Calculated properties

r²SCAN gives a random alloy of Lu0.125Bi0.875VO4 (space group I41/amd) a V/N of 14 Å³ per atom.

r2SCAN+rVV10 gives C10H14Cl4CoN4 (space group C2/c) a V/N of 11 Å³ per atom.

r²SCAN gives a random alloy of CuSc0.5Ga0.5O2 (space group R-3m) a V/N of 12 Å³ per atom.

r²SCAN predicts that a random alloy of Bi0.75Sb0.25O2 (space group C2/c) has a V/N of 14 Å³ per atom.

r²SCAN predicts that a random alloy of (Cu0.95P0.05)2O (space group Pn-3m) (remark: The cell didn't keep the structure that is given, since its atoms moved up to 1.1 Å from their sites, so its values are those of a distorted form) has a V/N of 13 Å³ per atom.

r2SCAN+U predicts that a random alloy of LuV0.5Ni0.5O3 (space group Pnma) has a V/N of 11 Å³ per atom.

r²SCAN gives a random alloy of Gd0.625Y0.375TaO4 (space group C2/c) a V/N of 12 Å³ per atom.

r²SCAN gives scheelite SrWO4 a V/N of 15 Å³ per atom.

r²SCAN gives a random alloy of BeTe0.892Se0.108 (space group F-43m) a V/N of 22 Å³ per atom.

r²SCAN gives a random alloy of RhAlIn (In content 50%) (space group Pm-3m) a V/N of 15 Å³ per atom.

r2SCAN+rVV10 gives RbPuH2Br8 (space group P-1) a V/N of 30 Å³ per atom.

r2SCAN+rVV10 gives a random alloy of W0.744Hf0.256S2 (space group R3m) (remark: The semilocal gap was 0.11 eV narrower at other k-points than at the end members' valleys, so the gap is too wide by about that) a V/N of 19 Å³ per atom.